interstitial H near the interface of Si3N4 on the polar faces of GaN (4.7 Å into the amorphous Si3N4 from interface 2, the N face, (000-1), of GaN against Si3N4, bonded to 1 N at charge +1, bonded to 1 Si at charge -1, Fermi level at the VBM of GaN, against H2 molecules) was studied in HSE06 (remark: one site in one model; not checked against measurements), where its ΔE$_f$, charge state +1 equals -3.04 eV and its ΔE$_f$, charge state -1 equals 3.25 eV.
Within HISS, Si replacing Hf near the interface of (100)-oriented orthorhombic Hf$_{0.5}$Zr$_{0.5}$O$_2$ on amorphous SiO$_2$ (4.5 Å into the orthorhombic Hf0.5Zr0.5O2 from interface 1, at a site bonded to 7 O, Fermi level at the VBM of orthorhombic Hf0.5Zr0.5O2, against Si and hcp Hf) (remark: one site in one model; a hybrid's energy for a metal is a doubtful reference; not checked against measurements) is found to have a ΔE$_f$, charge state 0 of 4.59 eV, a ΔE$_f$, charge state -1 of 10.48 eV and a ΔE$_f$, charge state -2 of 16.22 eV.
interstitial oxygen in amorphous indium gallium zinc oxide (In:Ga:Zn = 1:2:1) (at a site where it rests at charge 0 as a peroxide ion, with O bonded to Ga at 1.93 Å, Zn at 1.99 Å, and O bonded to Ga at 1.84 Å, Fermi level at the conduction band minimum, against ½O2) was studied in HSE06 (remark: a learned potential made the glass; not checked against measurements, and a related check on crystals missed; one site in one model), where its ΔE$_f$ (charge 0) equals 0.83 eV and its ΔE$_f$ (charge -2) equals -1.51 eV.
Within HSE06, N_O defect near the interface between amorphous Al$_2$O$_3$ and the amorphous InGa$_3$Zn$_2$O$_8$ beneath it (6.3 Å into the amorphous InGa3Zn2O8 from interface 1, at a site bonded to 1 Ga + 2 In + 1 Zn, Fermi level at the VBM of amorphous InGa3Zn2O8, against N2 molecules and O2 molecules) (remark: one site in one model; includes a wider rearrangement of the stack; a lower state of another sort isn't counted; not converged with the cell's size; an unsure charge correction; not checked against measurements) is found to have a ΔE$_f$, charge state +4 of -4.93 eV.
Within HSE06, oxygen vacancy (V_O) in amorphous gallium zinc oxide with Ga:Zn = 2:1 (mean of 8 O sites each with 3 Ga nearest neighbours, E$_F$ = E$_{CBM}$, ½O$_2$ reference) (remark: a learned potential made the glass; not checked against measurements) is found to have a ΔE$_f$ (charge +2) of 5.04 eV.
Within HISS, Mg_Al defect near the interface between amorphous Al$_2$O$_3$ and the amorphous InGaZnO$_4$ beneath it (0.5 Å into the amorphous Al2O3 from interface 2, at a site bonded to 4 O, Fermi level at the VBM of amorphous InGaZnO4, against hcp Mg and fcc Al) (remark: one site in one model; a hybrid's energy for a metal is a doubtful reference; not checked against measurements) is found to have a ΔE$_f$, charge state +1 of 2.08 eV and a ΔE$_f$, charge state -1 of 5.41 eV.
Within r2SCAN+rVV10//rev-vdW-DF2, AlH adspecies on the Al termination of Ni$_2$Al$_3$(10$\bar{1}$1) (remark: the same calculation in rev-vdW-DF2 missed its lab check) is found to have a formation energy with respect to solid Al and gas-phase H$_2$ of -0.29 eV.
atomic H adsorbed on Ir(111) precovered with 3.7 N per nm² (1.61 nm² cell) was studied in optB88-vdW//rev-vdW-DF2 (remark: the same calculation in rev-vdW-DF2 missed its lab check on clean surfaces), where its formation energy with H$_2$(g) as the reference state equals -0.44 eV.
Within HSE06, Cl on O's site in amorphous In-Zn oxide (In:Zn = 2:1) (at an O site originally bonded to Zn at 1.96 Å, Zn at 2.04 Å, In at 2.13 Å, In at 2.20 Å, Fermi level at the conduction band minimum, against ½Cl2 and ½O2) (remark: a learned potential made the glass; not checked against measurements; one site in one model) is found to have a ΔE$_f$ (charge +1) of 1.32 eV.
atomic H adsorbed on Mo(110) precovered with 1.1 PhMe per nm² (cell cross-section 1.75 nm^2) was studied in r2SCAN+rVV10//rev-vdW-DF2 (remark: the same calculation in rev-vdW-DF2 missed its lab check on clean surfaces), where its formation energy with H$_2$(g) as the reference state equals -0.82 eV.
Mo adatom on Si-precovered (5.9 per nm²), Si-terminated Mo$_3$Si(110) (cell cross-section 1.35 nm^2) was studied in RPBE//rev-vdW-DF2 (remark: the same calculation in rev-vdW-DF2 missed its lab check on clean surfaces; the surface itself rearranges), where its formation energy with respect to Mo(s) equals 0.63 eV and its adsorption energy difference from the bare surface (positive if weaker) equals -0.46 eV.
CH$_2$CHCH_ad on the RhAl(110) facet terminated by both Al and Rh and already bearing Al(CH$_3$) at a surface density of 4.0 nm⁻² (cell cross-section 1.01 nm^2) was studied in RPBE//rev-vdW-DF2 (remark: the same calculation in rev-vdW-DF2 missed its lab check on clean surfaces), where its ΔE$_f$ [CH$_4$(g)/H$_2$(g) reference] equals 4.59 eV and its adsorption energy difference from the bare surface (positive if weaker) equals 0.29 eV.
Within HSE06, H interstitial near the amorphous Al$_2$O$_3$/amorphous SiO$_2$ interface (host a-Al$_2$O$_3$, depth from interface 1: 3.0 Å, bonded neighbors: 1 O at q = +1, 2 Al at q = -1, Fermi level: VBM of a-Al$_2$O$_3$, reservoir: H$_2$ molecules) (remark: one site in one model; its depth differs with its charge; not checked against measurements) is found to have a ΔE$_f$, charge state +1 of -3.12 eV.
a near-interfacial V_Si center in a Si$_2$N$_2$O-on-Si(001) stack (Si side of interface 2, depth 3.5 Å, site with 4 Si neighbors, E$_F$ = E$_{VBM}$ of Si, Si reference) was studied in r2SCAN (remark: one site in one model; includes a wider rearrangement of the stack; its rebonding leaves an atom further out short of a bond; not checked against measurements), where its ΔE$_f$, charge state +2 equals 2.84 eV and its ΔE$_f$, charge state +1 equals 2.24 eV.
Within r2SCAN, N on O's site near the interface of amorphous HfO2 on amorphous In3GaZn2O8 (0.5 Å into the amorphous In3GaZn2O8 from interface 1, at a site bonded to 1 Ga + 1 Hf + 1 Zn, Fermi level at the VBM of amorphous In3GaZn2O8, against N2 molecules and O2 molecules) (remark: one site in one model; includes a wider rearrangement of the stack; not converged with the cell's size; its depth differs with its charge; not checked against measurements) is found to have a ΔE$_f$, charge state +4 of 2.69 eV.
CH2CHCH2 adsorbed on Si-terminated PtSi(011) (axes b < a < c) precovered with 12.7 Pt per nm² (1.58 nm² cell) was studied in RPBE//rev-vdW-DF2 (remark: the same calculation in rev-vdW-DF2 missed its lab check on clean surfaces; the surface itself rearranges; the layer rearranges into a lower form than its reference; the layer has a lower arrangement that the search missed; the layer is metastable), where its ΔE$_f$ [CH$_4$(g)/H$_2$(g) reference] equals 3.07 eV.
Within HSE06, a single added water, H₂O or 2OH, in amorphous In–Ga–O (In:Ga = 1:5 at.) (at a site beside a void where it rests at charge 0 as two hydroxyls, with O bonded to Ga at 1.97 Å, Ga at 2.12 Å, and O bonded to Ga at 1.93 Å, In at 2.17 Å, Fermi level at the conduction band minimum, against water vapour) (remark: a learned potential made the glass; not checked against measurements, and a related check on crystals missed; without dispersion; one site in one model) is found to have a ΔE$_f$ (charge 0) of -0.82 eV.
AlF$_2$ on the (100) surface of rhodium was studied in rev-vdW-DF2 (remark: this method missed its lab check), where its E$_{form}$ (ref. Al(s), HF(g), H$_2$(g)) equals -4.18 eV.
SiF$_2$N(CH$_3$)$_2$(ads) on HfSi(210) (Si-term., b < c < a) was studied in optB88-vdW//rev-vdW-DF2 (remark: the same calculation in rev-vdW-DF2 missed its lab check), where its formation energy against CH$_4$(g), NH$_3$(g), SiH$_4$(g), HF(g) and H$_2$(g) equals -2.83 eV.
sulfur on the oxygen site near the a-HfO$_2$/1L-WS$_2$ interface (6.0 Å into the amorphous HfO2 from interface 1, at a site bonded to 3 Hf, Fermi level at the VBM of monolayer WS2, against orthorhombic S8 and O2 molecules) was studied in HISS (remark: one site in one model; not checked against measurements), where its ΔE$_f$, charge state +2 equals 2.27 eV, its ΔE$_f$, charge state +1 equals 3.60 eV and its ΔE$_f$, charge state 0 equals 3.67 eV.
H_i near the interfaces of HfO$_2$ with a SiO$_2$ interlayer on Si(001) (1.3 Å into the amorphous SiO2 from interface 1, the upper (001) face of Si against SiO2, bonded to 1 Si at charge +1, bonded to 1 Si at charge -1, Fermi level at the VBM of Si, against H2 molecules) was studied in HISS (remark: one site in one model; its rebonding leaves an atom further out short of a bond; not converged with the cell's size; not checked against measurements), where its ΔE$_f$, charge state +1 equals 0.79 eV.
Within optB88-vdW//rev-vdW-DF2, CHCNH on the (111) surface of platinum (remark: the same calculation in rev-vdW-DF2 missed its lab check) is found to have a ΔE$_{form}$ with CH$_4$, NH$_3$ and H$_2$ gases as the energy reference of 2.79 eV.
Within optB88-vdW//rev-vdW-DF2, hydrogen atom adsorbed on Al/Co-terminated CoAl (110) at an AlCl precoverage of 6.6 per nm² (cell cross-section 0.91 nm^2) (remark: the same calculation in rev-vdW-DF2 missed its lab check on clean surfaces) is found to have a formation energy with H$_2$(g) as the reference state of -0.55 eV and an adsorption energy difference from the bare surface (positive if weaker) of 0.13 eV.
Within r2SCAN+rVV10//rev-vdW-DF2, Hf(HF)(NH)F3(ads) on HfN(100) with Hf/N termination (remark: the same calculation in rev-vdW-DF2 missed its lab check) is found to have a formation energy taking Hf(s), HF(g), NH$_3$(g) and H$_2$(g) as the reference states of -10.63 eV.
A neutral Ti vacancy in TiC (Fm-3m) (rich limits set by the pure elements or spontaneous vacancies, ignoring other compounds) was studied in PBEsol on r2SCAN geometries (remark: not checked against measurements; the vacancy reconstructs), where its Ti-rich formation energy equals 4.61 eV and its C-rich formation energy equals 3.94 eV.
interstitial O near the interface of SiO2 on 4H-SiC(1-100) (0.1 Å into the amorphous SiO2 from interface 2, bonded to 1 C + 2 Si at charge +2, bonded to 2 Si at charge -2, Fermi level at the VBM of 4H-SiC, against O2 molecules) was studied in HISS (remark: one site in one model; its rebonding leaves an atom further out short of a bond; its depth differs with its charge; not checked against measurements), where its ΔE$_f$, charge state -1 equals 2.18 eV and its ΔE$_f$, charge state -2 equals 4.89 eV.
the SiH$_3$SiH$_2$ adsorbate on the CoSi(100) slab with mixed Co–Si termination and a pre-existing Cl adlayer of 8.5 atoms/nm² (cell cross-section 1.17 nm^2) was studied in optB88-vdW//rev-vdW-DF2 (remark: the same calculation in rev-vdW-DF2 missed its lab check on clean surfaces; the surface itself rearranges; the layer rearranges into a higher form than its reference, and a lower one may exist), where its ΔE$_f$ [SiH$_4$(g)/H$_2$(g) reference] equals 0.99 eV and its adsorption energy difference from the bare surface (positive if weaker) equals 3.11 eV.
a near-interface hydrogen interstitial in a-HfO$_2$/ML-WSe$_2$ (0.3 Å into the monolayer WSe2 from interface 1, bonded to 1 O at charge +1, bonded to 1 Hf at charge -1, Fermi level at the VBM of monolayer WSe2, against H2 molecules) was studied in r2SCAN+rVV10 (remark: one site in one model; not checked against measurements), where its ΔE$_f$, charge state +1 equals -1.07 eV and its ΔE$_f$, charge state -1 equals 1.57 eV.
Within r2SCAN, F interstitial near the amorphous Al$_2$O$_3$/amorphous InGaZn$_4$O$_7$ interface (0.9 Å into the amorphous Al2O3 from interface 1, bonded to 1 Al + 1 Ga + 1 Zn at charge -1, Fermi level at the VBM of amorphous InGaZn4O7, against F2 molecules) (remark: one site in one model; not converged with the cell's size; not checked against measurements) is found to have a ΔE$_f$, charge state -1 of -1.32 eV.
Ni(Me-amd)2 adsorbed on Ni/Si-terminated NiSi(010) (axes b < a < c) (Me-amd: N,N'-dimethylacetamidinate) was studied in RPBE//rev-vdW-DF2 (remark: the same calculation in rev-vdW-DF2 missed its lab check; the surface itself rearranges; some starts fell apart, so it may be short-lived; may include a sideways shift of the top layer, which this method favours), where its formation energy taking Ni(s), CH$_4$(g), NH$_3$(g) and H$_2$(g) as the reference states equals 9.19 eV.
O interstitial defect in amorphous InGaZnO$_4$ (at a site where it rests at charge 0 as a peroxide ion, with O bonded to Ga at 1.87 Å, Zn at 2.24 Å, and O bonded to Zn at 2.02 Å, Zn at 2.17 Å, In at 2.31 Å, Fermi level at the conduction band minimum, against ½O2) was studied in DD-PBE0 (remark: a learned potential made the glass; not checked against measurements, and a related check on crystals missed; one site in one model), where its ΔE$_f$ (charge -2) equals -1.77 eV.
interstitial H near the Si(001)/SiO$_2$ interface (distance 0.4 Å into a-SiO$_2$ from interface 1, bonding: 1 O (charge +1), 1 Si (charge -1), E$_F$ = VBM of Si, referenced to H$_2$ molecules) was studied in HSE06 (remark: one site in one model; not checked against measurements), where its ΔE$_f$, charge state +1 equals 0.57 eV and its ΔE$_f$, charge state -1 equals 2.24 eV.